Simulation summary

We ran PBEsol on r2SCAN+rVV10 geometries on a shorted capacitor of polar (Pca21) Hf0.5Zr0.5O2 (001) between W(110) electrodes (8 cation planes thick, ordered alloy, bcc W strained to fit the film, abrupt single-domain model, polarization counted from cubic fluorite, with Al in place of all the outermost cations and 1/2 O removed for each outermost cation at its top interface, polarized toward the top interface) (remark: the same calculation in HSE06 missed its lab check) and found that its φBn at the interface where P points from the film into the electrode is 1.40 eV.
When the reaction Ru(chd)(CO)3* → Ru(cyclo[CH2CHCHCHCHCH])(CO)3* + H* on Ru(10-15) precovered with 1.2 chd per nm² (1.69 nm² cell, chd: 1,3-cyclohexadiene) is calculated with optB88-vdW//rev-vdW-DF2 (remark: the same calculation in rev-vdW-DF2 missed its lab check on clean surfaces' barriers; no saddle, as the path falls straight to the products), the energy of the highest point on the proposed path relative to the gas-phase reactant is -3.38 eV.
We ran HSE on an iridium-on-silicon substitution in β-Si₃N₄ in P6₃/m (net charge +1 e) (remark: its small supercell probably lowers the symmetry) and found that its nearest-neighbor Ir–N distance is 1.82 Å, its spring constant for stretching between iridium and the closest nitrogen atom is 31.6 eV/Å², its iridium–nitrogen separation for the 2nd to 3rd closest neighbouring nitrogen atoms is 1.92 Å, its bond-stretching force constant between iridium and each of its 2nd to 3rd closest nitrogen atoms is 19.8 eV/Å², its 4th shortest Ir–N interatomic distance is 1.97 Å and its k_stretch(Ir–N) for the 4th nearest N is 13.8 eV/Å².
We ran HSE06 (relaxed in HSE06) on the Cl_O defect in a-Ga-Zn-O (Ga/Zn = 1/5) (oxygen position formerly bound to one gallium (1.82 Å) and three zinc atoms (1.94, 2.07, 2.11 Å)) (remark: a learned potential made the glass; not checked against measurements; one site in one model) and found that its Fermi level, counted upwards from the conduction band minimum, at which the ion takes two electrons and parts into a neutral O vacancy and a distant ion (charge +1) is -0.32 eV.
When the nitrogen-zirconium pair (N_{O}–Zr_{Hf}) in o-HfO₂ in Pca2₁ (charge state +3, 3-fold coordinated O site, C1 symmetry) is calculated with PBEsol at r2SCAN's lattice, the average N–O bond length over 2 bonds to the defect N is 1.444 Å.
When a Co atom (in C11H10Co2O5; bonded to 5 C and Co, and to Ti of the surface) of the adsorbed product of the step CCTBA → CO* + C11H10Co2O5* (CCTBA dissociates at its Co-C bond) on bare, unpassivated (100) TiN (θ = 0.86 nm⁻²) is calculated with PBEsol ΔSCF on r2SCAN+rVV10 geometries (remark: not checked against measurements; the product may have lower forms; less sure for a transition metal in a compound), the core-level Co 2p3/2 binding-energy shift (relative to Co bonded to 5 C and Co in gaseous CCTBA, after adding the adsorbate-free surface's work function) is -3.96 eV.
We ran RPBE//r2SCAN+rVV10 on the etch step (*Ge)2GeBr2 + Br(g) → (*Ge)GeBr3 + *Ge• (Br• breaking the Ge-Ge back bond; once the site has reacted with 1 HBr) on Ge(100)-(2×1):H with one H on each dimer atom (1.28 nm^2 surface supercell) (remark: r2SCAN+rVV10 missed its lab check on barriers; a barrierless path may exist; its electronic state is in doubt; semilocal DFT tends to lower or remove radicals' barriers; the path was followed in a higher electronic state; the saddle covers only part of the step) and found that its activation energy from the adsorbed state is -0.01 eV, its energy barrier of the back reaction from an intermediate is 0.29 eV and its effective barrier, defined as the largest rise from any state to a later state is 0.01 eV.
When the 19 O atoms (those within 4 Å of the defect) at an O vacancy with one H 3.8 Å away (charge -1; as H on metal; the missing O was bonded to 3 In; the metals nearest to the vacant site are In at 1.8 Å, In at 1.9 Å, In at 2.2 Å, In at 3.5 Å and In at 3.5 Å) in a-In₂O₃ is calculated with r²SCAN (remark: not checked against measurements; a learned potential made the glass; it may ionize in a larger cell; metals trap two of the electrons, and in HSE06 such forms are almost never as stable as charge +1; without the cell's charged background, about 0.2 eV higher per unit of positive charge), the mean O 1s binding energy shift in the initial-state approximation, relative to the same atoms without the defect is 0.00 eV.
When polar o-phase (Pca21) Hf₀.₅Zr₀.₅O₂(001) with RuAl(110) top and bottom contacts shorted together (film 8 cation planes thick, ordered alloy, RuAl (CsCl type) coherently strained to the film, abrupt single-domain model, polarization relative to cubic fluorite, top interface with 1/2 H added per outermost cation, polarized toward the top interface) is calculated with TASK on r2SCAN+rVV10 geometries (remark: the same calculation in HSE06 missed its lab check), the electron barrier Φe at the interface with negative bound polarization charge is 1.99 eV, the φBn at the interface where P points from the film into the electrode is 2.25 eV, the p-type SBH (polarization away from the interface) is 3.36 eV and the hole barrier Φh at the interface with positive bound polarization charge is 3.09 eV.
When vanadium on In's site in free-standing monolayer InSe is calculated with HSE (remark: a hybrid suits the metal reservoir poorly; not checked against measurements), the neutral-state defect formation energy relative to bcc V and solid In is 0.09 eV.
When a regular Si-Si bond with added H near the interface of SiO2 on Si0.75Ge0.25(001) strained to Si (1.5 Å into the Si0.75Ge0.25 from interface 1) is calculated with HSE (remark: one site in one model; the passivant doesn't stay bonded at the defect; the defect moves or rebonds away from this site; not checked against measurements), the H dissociation energy to an interstitial site 8.3 Å into Si₀.₇₅Ge₀.₂₅, EF at EV of Si₀.₇₅Ge₀.₂₅ (positive if bound) is 0.87 eV, the energy to release H into an interstitial site 8.3 Å into Si₀.₇₅Ge₀.₂₅, Fermi level mid-gap in Si₀.₇₅Ge₀.₂₅ is 1.28 eV and the dissociation energy to interstitial H 8.3 Å inside the Si₀.₇₅Ge₀.₂₅, Fermi level at the bottom of the Si₀.₇₅Ge₀.₂₅ conduction band is 0.96 eV.
When Ga on Ni's site in amorphous Ni60Nb40 (mean over sites) is calculated with RPBE on r2SCAN geometries (remark: the same calculation in r2SCAN missed its lab check; a learned potential made the glass; only 2 sites gave a value; sites were chosen for an easy hop of the host's atom), the vacancy-hop activation energy relative to Ni self-diffusion (migration barrier difference minus binding energy) is -0.31 eV.
When ZrCp2Cl2 adsorbed on Al-terminated D023-ZrAl3(110) is calculated with rev-vdW-DF2, the nearest-neighbour Cl_ads–Al_surf distance is 2.45 Å, the d_max(Zr-C) within the adsorbate is 2.54 Å, the longest C–C bond in the adsorbed species is 1.43 Å and the d_max(Zr-Cl) within the adsorbate is 2.54 Å.
We ran r2SCAN-D4/SMD//B3LYP-D4 on the aqueous cleavage of the Hf-O bond of Hf(OSiH3)2(OH)-OSiH3 (a cluster model of a silicate of Hf) by H3PO4 (3 further explicit waters, etchant at 1 mol/L, an alternative to the lowest path found, a path on which the metal first binds the new group) (remark: this method missed its lab check; rough, as a constrained structure stands in for a saddle; the metal has fewer neighbors than in many solids, so may react far more easily than its film; the metal may hold too few waters; ωB97M-V's barriers on metals are below measured ones; forms with a further bridge, which can be much lower, were left out) and found that its overall free-energy barrier ΔG‡ (25 °C, largest climb from the reactants or any earlier minimum) is 56.1 kJ/mol.
When a Ga atom (with a share of the trapped electrons; neighbours O at 1.88, 1.92 and 1.98 Å; nearest metal Ga at 2.47 Å; 1.63 Å from the defect) at an O vacancy (charge 0; the missing O was bonded to 1 In and 2 Ga; nearest metals Ga at 1.6 Å, Ga at 1.6 Å, In at 2.9 Å, Ga at 3.1 Å and Zn at 3.1 Å) in amorphous 1:2:1 indium-gallium-zinc oxide is calculated with HSE06 ΔSCF on r2SCAN geometries (remark: not checked against measurements; a learned potential made the glass), the XPS chemical shift ΔEb of the Ga 2p level relative to its mean in the defect-free film is -0.50 eV.
We ran LDA on Pca2₁ HfO₂ with La on 3.12% and P on 3.12% of the cation sites (stress-free, single Hf₃₀LaPO₆₄ special quasirandom structure, collective polarization reversal through the nonpolar tetragonal intermediate) (remark: not checked against measurements; the tetragonal structure is distorted) and found that its polarization reversal barrier is 35.2 meV per formula unit, its energy of the polarization-reversed state with respect to the starting state, for a fixed dopant arrangement is -11.4 meV per formula unit and its spontaneous polarization Ps (half the switched charge along c) is 49.4 μC cm⁻².
We ran r²SCAN on a Ga atom (bonded to 4 O; 3.11 Å from the defect) at an O vacancy (charge +2; the missing O was bonded to 1 Ga and 3 Zn; nearest metals Zn at 2.2 Å, Ga at 2.3 Å, Zn at 2.5 Å, Zn at 2.6 Å and Ga at 3.1 Å) in amorphous In-Ga-Zn oxide (In:Ga:Zn = 1:3:6) (remark: such values missed their lab check; a learned potential made the glass; includes a lasting rearrangement of the glass) and found that its C_Q(⁷¹Ga) is -18.0 MHz and its electric field gradient asymmetry parameter is 0.57.
We ran LAK on r2SCAN geometries on an O atom (neighbours Ga at 1.88 Å (which has 4 O), Ga at 1.99 Å (4 O), In at 2.21 Å (4 O); 5.85 Å from the defect) at an O vacancy holding one H (charge 0; as H on metal; the missing O was bonded to 4 In; nearest metals In at 2.0 Å, In at 2.3 Å, In at 2.4 Å, Ga at 3.4 Å and Ga at 3.6 Å) in amorphous In-Ga oxide (In:Ga = 1:2) (remark: not checked against measurements; a learned potential made the glass; it may ionize in a larger cell; this form is never the stable one in HSE06) and found that its ¹⁷O isotropic hyperfine coupling constant is -100 MHz, its smallest-magnitude principal value of the ¹⁷O hyperfine tensor is -96.0 MHz, its ¹⁷O hyperfine tensor eigenvalue of second-largest magnitude is -96.0 MHz and its principal ¹⁷O HFCC (largest in magnitude) is -108 MHz.
We ran PBEsol + non-self-consistent spin-orbit coupling on rescaled r2SCAN geometries on a free-standing 0.21 nm thick (01-12) film of Pt₂Al₃ in P3̄m1 (3-monolayer film, J ∥ [011̄1̄], 300 K) (remark: not checked against measurements; very sensitive to the Fermi level) and found that its ballistic conductance divided by width (Gb/W) is 0.636 G₀/nm, its specific ballistic conductance Gb/A is 0.233 ×10¹⁵ S/m², its ballistic conductance per unit area relative to bulk is 0.547 and its ratio of electrical conductivity to that of the bulk for a common constant relaxation time is 0.331.
When an O atom (bonded to 2 Hf at 1.96 to 2.00 Å with an angle of 107°; 3.9 Å from the defect's centre; 0.8 Å into the amorphous HfO2 from the interface) at a Se vacancy with added 2 H (charge 0; 2.0 Å into the monolayer WSe2 from the interface) in a stack of amorphous HfO2 on monolayer WSe2 is calculated with r2SCAN ΔSCF on HSE06+D3(BJ) geometries (remark: atoms' shifts narrowly missed their lab check; one small model of the interface), the O 1s BE shift vs. the same atom without the defect is 0.13 eV.
We ran r2SCAN+rVV10 on single Pb atom on freestanding h-BN monolayer with a 21.8° tilt grain boundary of pentagon-heptagon (5-7) pairs containing N-N bonds (adsorption from the upper side, relaxed) and found that its Bader charge on the Pb atom is 1.16 e, its atomic moment of lead by Hirshfeld analysis is 0.00 Bohr magnetons, its total magnetization is 0.0 Bohr magnetons and its shortest lead–nitrogen distance is 2.15 Å.
We ran r2SCAN ΔSCF on a Ga atom (with a share of the trapped electrons; neighbours O at 1.88, 1.88 and 2.00 Å; nearest metal In at 2.67 Å; 1.7 Å from the defect) at an O vacancy holding one H (charge -1; as H on metal; the missing O was bonded to 3 In and 1 Ga; nearest metals Ga at 1.7 Å, In at 1.9 Å, In at 2.4 Å, In at 2.5 Å and In at 3.6 Å) in a-In-Ga-O (cation ratio In:Ga = 3:1) (remark: not checked against measurements; a learned potential made the glass; it may ionize in a larger cell; metals trap two of the electrons, and in HSE06 such forms are almost never as stable as charge +1; without the cell's charged background, about 0.2 eV higher per unit of positive charge) and found that its XPS chemical shift ΔEb of the Ga 2p level relative to its mean in the defect-free film is -0.36 eV.
We ran rev-vdW-DF2 on outward N diffusion at ZrSi₂(021) (Si-terminated) (cell axes with c < a < b, adsorbed N at 4.9 nm⁻² (3/cell), least-bound atom only, rest left on the surface, outward from its best site 2.58–5.16 Å into the slab to its best site in the top 2.58 Å) (remark: not checked against measurements; a lower route may have been missed) and found that its Ea (overall, without ZPE) is 0.54 eV, its ZPE correction to the activation energy is -0.03 eV and its rate prefactor ν at 300 °C is 1e+13 s⁻¹.
When InGaZnO4 (R3m) with Re on 11.1% of the In sites (1.4×10²¹ cm⁻³) (crystal with Ga and Zn in separate layers, periodic array of neutral dopants, at the undoped r2SCAN lattice, no spin-orbit coupling) is calculated with LAK on r2SCAN geometries (remark: the same calculation in HSE06 missed its lab check), the optical effective mass along the c axis (undoped host, rigid bands, same electron concentration) is 0.518 m_0 and the m*_opt ⊥ c (undoped host, rigid bands, same n) is 0.444 m_0.